Calculated properties

## θ-Al2O3, oxygen vacancy defect (Vac_O), charge -1, spin 1/2, on the O site with 3 Al at a mean 1.79 Å, about Cs symmetry, nucleus: Al with 5 O at 1.89 to 2.07 Å, with the most spin
r2SCAN on HSE06 geometries results
²⁷Al quadrupolar coupling constant: -6.18 MHz
site spin magnetisation (Voronoi-cell integration): 0.281 electrons

## wurtzite AlN (P63mc), interstitial H, charge 0, spin 1/2, about C3v symmetry, nucleus: Al with 4 N at 1.89 to 1.92 Å and 1 H at 1.97 Å, 1.97 Å from the atom with the most spin, mean of 3 alike
DD-PBE0 on HSE06 geometries results
remark: this charge is never the stable one
²⁷Al quadrupolar coupling constant: 2.60 MHz
site spin magnetisation (Voronoi-cell integration): 0.004 electrons